{"formula": "L12 VPd3", "case": "+0.5% biaxial strain in the (001) plane", "xc": "r²SCAN", "remark": "doubtful: the run may have ended in a false, metastable or unconverged electronic or spin state", "out-of-plane strain ε_⊥ for the (001) orientation [%]": -0.441}
{"formula": "SrPtAl", "sg": "#198", "xc": "vdW-DF-cx", "N(E) within ~0.4 eV of E_F [states/eV per atom]": 0.504}
{"formula": "Mn3PtNi4", "sg": "#139", "xc": "SevenNet-0 (machine-learned potential)", "remark": "doubtful: it relaxed to a cell whose proportions differ from the given one's by over 8%", "frequency of the lowest Γ-point optical mode (negative values denote imaginary frequencies) [cm-1]": 78.55}
{"formula": "Ag7Au", "sg": "#12", "case": "on the lattice of Ag7Cu", "xc": "EAM (force field)", "bulk modulus B_0 [GPa]": 120}
{"formula": "Ru2NiAgAl2", "sg": "#99", "case": "at 5 GPa", "xc": "LDA", "N(E) within ~0.4 eV of E_F [states/eV per atom]": 0.810}
{"formula": "inverse spinel Mg2TiO4", "sg": "#74", "case": "+1.5% biaxial strain in the (010) plane", "xc": "PBEsol", "hole conductivity effective mass (directional harmonic mean) [m_0]": 1.216, "strain energy per atom [meV/atom]": 4.265, "average in-plane normal stress (+ tensile, − compressive) [GPa]": 4.447}
{"formula": "Li3In", "sg": "#139", "xc": "HSE12s", "bulk modulus B_0 [GPa]": 25}
{"formula": "MnFe2Si3", "sg": "#65", "xc": "r²SCAN", "magnetic moment per atom [μ_B/atom]": 0.84}